Calculated properties

* the gas-phase reaction Si(CH2Ph)F3 → SiF3 + CH2Ph: PBE0-D3(BJ) BDE_298 348.7 kJ/mol, reaction entropy ΔS<sub>r</sub> (298 K, 1 bar) 178 J/(mol K)
* non-crystalline In<sub>2</sub>O<sub>3</sub>, O atom (bonded to 3 In; 3.63 Å from the defect) at an O vacancy holding one H (charge +1; as H on metal; the missing O was bonded to 3 In; nearest metals In at 1.9 Å, In at 2.3 Å, In at 2.4 Å, In at 3.4 Å and In at 4.0 Å): r²SCAN (remark: such values missed their lab check; a learned potential made the glass) ¹⁷O quadrupolar coupling constant C_Q 3.90 MHz, η (EFG) 0.60
* HCHO adsorbed on β-Si3N4(0001) with 6.0 NH2 and 6.0 NH per nm², coverage 0.67 per nm², intact: r2SCAN+rVV10 (remark: at best metastable, as a reacted form is lower in r2SCAN+rVV10) E<sub>def</sub>(surface) 0.04 eV, deformation energy of the adsorbate 0.01 eV, adsorbate-slab interaction energy, excluding deformation energies -0.45 eV, change in nonlocal dispersion energy on adsorption -0.14 eV, ΔE<sub>ZPE</sub> on adsorption 0.06 eV, ω<sub>max</sub> of the adsorbate (harmonic) 2958 1/cm
* low-density a-InGaZnO<sub>4</sub> (ρ = 5.53 g/cm³), O atom (bonded to 3 In and 1 Zn; 3.35 Å from the defect) at an O vacancy holding one H (charge +1; as H on metal; the missing O was bonded to 1 Ga and 2 Zn; nearest metals Ga at 1.7 Å, Zn at 2.0 Å, Ga at 3.0 Å, Zn at 3.1 Å and Ga at 3.7 Å): r²SCAN (remark: not checked against measurements; a learned potential made the glass; without the cell's charged background, about 0.2 eV higher per unit of positive charge; with the core hole its sign may differ) initial-state O 1s core-level binding energy shift relative to the O average in the defect-free film -0.01 eV, O 1s binding energy shift without final-state effects, relative to the same atom in the absence of the defect 0.07 eV
* amorphous indium zinc oxide (1:3 In:Zn) with one O replaced by F, mean value over the sites: r²SCAN (remark: a learned potential made the glass; not checked against measurements; some sites trap no further electrons; some of its traps are shallow in r2SCAN, and may ionise in a larger cell) (+1/−1) CTL below the CBM -1.38 eV
* gas-phase dissociative ionization e⁻ + GeMe3(tBu) → GeMe2(tBu)⁺ + CH3 + 2 e⁻: B2GP-PLYP-D3(BJ)//ωB97X-D3(BJ) (remark: not checked against measurements) thermochemical threshold at 0 K 9.48 eV
* rhombohedral antimony telluride [R-3m], Mo interstitial defect (Mo<sub>i</sub>), optimal growth conditions for doping, Mo at -0.48 eV on a chemical-potential scale where the pure element is 0: r2SCAN+rVV10 with HSE06 band edges (remark: an unsure finite-size correction; a lower state may be missing; not checked against measurements) formation energy in the +2 charge state with the Fermi level at the valence band maximum 2.02 eV, formation energy in the +1 charge state with the Fermi level at the valence band maximum 2.35 eV, formation energy in the 0 charge state with the Fermi level at the valence band maximum 2.51 eV, ΔH<sub>f</sub> (E<sub>F</sub> = E<sub>VBM</sub> + E<sub>g</sub>/2) 2.45 eV
* amorphous Al<sub>2</sub>O<sub>3</sub> bearing 7.2 OH groups per square nanometer, C atom (bonded to 3 H and C) of intact adsorbed acetic acid, surface coverage 0.90 nm⁻²: HSE06 ΔSCF on r2SCAN+rVV10 geometries (remark: not checked against measurements; one small patch, and a learned potential made the glass; the surface is metastable, as it has a lower form) C 1s core-level shift (CLS) from the line of C with bonds to 3 H and to C in gas-phase AcOH -0.32 eV
* gas-phase dissociative electron attachment e⁻ + GeH3(iBu) → GeH2(iBu) + H⁻: r2SCAN-D4//ωB97X-D3(BJ) (remark: not checked against measurements) thermochemical threshold at 0 K 2.77 eV
* 5-fold site of α-AlF<sub>3</sub>(01-12), reaction Al* + F* + H2(g) → AlH* + HF(g) at a top Al atom (originally bonded to 5 F), 1.92 nm² supercell: r2SCAN+rVV10 (remark: not checked against measurements; a state may be metastable) reaction energy for uptake of the ligand 2.39 eV
* one extra H2O molecule (intact or dissociated into two OH groups) in amorphous In-Ga-Zn-O (In:Ga:Zn = 2:3:1), at a site beside a void where it rests at charge 0 as two hydroxyls, with O bonded to Ga at 2.03 Å, In at 2.29 Å, In at 2.57 Å, and O bonded to Zn at 2.08 Å, In at 2.16 Å, Ga at 2.28 Å: HISS (remark: a learned potential made the glass; not checked against measurements, and a related check on crystals missed; one site in one model) energy of two hydroxyls relative to the intact molecule -0.50 eV
* gas-phase reaction TaCl4(OMe) → TaHCl4 + HCHO: transition-state theory on CCSD(T)//PBE0-D3(BJ) (remark: not checked against measurements; the saddle lies below the separated products) log10 of the high-pressure-limit unimolecular rate constant k∞ in s⁻¹ at 200 °C -11.6, log10 of the high-pressure-limit unimolecular rate constant k∞ in s⁻¹ at 300 °C -7.2, log10 of the high-pressure-limit unimolecular rate constant k∞ in s⁻¹ at 400 °C -4.1
* pristine Cu(111), reaction SiH3(NiPr2) → SiH2(NiPr2)* + H* (SiH3(NiPr2) = (diisopropylamino)silane), 0.88 nm² periodic slab, gas held at 10 Pa: transition-state theory on optB88-vdW//r2SCAN+rVV10 (remark: r2SCAN+rVV10 missed its lab check on sticking probabilities; assumes that the H is carried off; no saddle was found) log10 of net reaction events per site per second at 150 °C, disregarding competing reactions 4.3, log10 of net reaction events per site per second at 250 °C, disregarding competing reactions 4.3, log10 of net reaction events per site per second at 350 °C, disregarding competing reactions 4.3, log10 of net reaction events per site per second at 450 °C, disregarding competing reactions 4.2
* RuH<sub>2</sub>(PF<sub>3</sub>)<sub>4</sub>⁻(g) → RuH(PF<sub>3</sub>)<sub>4</sub>(g) + H⁻(g): ωB97M-V//ωB97X-D3(BJ) (remark: not checked against measurements) dissociation energy (T = 0 K) 3.15 eV
* gaseous WHCl5, name: pentachlorohydridotungsten: binary-encounter-Bethe (BEB) theory on Hartree-Fock orbitals with an ωB97M-V threshold (remark: not checked against measurements; Hartree-Fock's electronic state may differ from DFT's) electron-impact total ionization cross section (TICS) at 12 eV 0.175 Å², electron-impact total ionization cross section (TICS) at 15 eV 1.76 Å², electron-impact total ionization cross section (TICS) at 20 eV 6.36 Å², electron-impact total ionization cross section (TICS) at 30 eV 12.8 Å², electron-impact total ionization cross section (TICS) at 50 eV 18.0 Å², electron-impact total ionization cross section (TICS) at 70 eV 19.0 Å²
* amorphous Al<sub>2</sub>O<sub>3</sub> with an amorphous HfO<sub>2</sub> overlayer, Hf atom (bonded to 7 O at 1.97 to 2.50 Å; 3.4 Å from the defect's centre; 1.0 Å into the amorphous HfO2 from the interface) at interstitial H (charge +1; 1.9 Å into the amorphous Al2O3 from the interface) in a stack: PBEsol ΔSCF on HSE06 geometries (remark: atoms' shifts narrowly missed their lab check; one small model of the interface; the frozen core made Hf's shifts 21% too large in test molecules) Hf 4f chemical shift from the average binding energy in the bulk-like region of the amorphous HfO<sub>2</sub> in the absence of the defect 0.58 eV, initial-state component of the Hf 4f binding-energy shift, referenced to the average peak position inside the pristine a-HfO<sub>2</sub> 0.49 eV, screening contribution to the Hf 4f binding-energy shift with respect to the average inside the a-HfO<sub>2</sub> without the defect 0.09 eV